{"formula": "a-InGaZnO4 at a low density of 4.75 g/cm³", "case": "Ga atom (with a share of the trapped electrons; neighbours O at 1.94, 1.97 and 1.98 Å; nearest metal Zn at 2.55 Å; 1.5 Å from the defect) at an O vacancy (charge 0; the missing O was bonded to 1 Ga and 2 Zn; nearest metals Ga at 1.5 Å, Zn at 1.7 Å, Zn at 2.8 Å, In at 3.1 Å and Ga at 3.6 Å)", "xc": "r2SCAN", "remark": "not checked against measurements; a learned potential made the glass; with the core hole its sign may differ", "initial-state Ga 1s binding energy relative to the average for gallium in the defect-free film [eV]": 0.34, "initial-state Ga 1s core-level binding energy shift relative to the same atom in the defect-free structure [eV]": -0.06}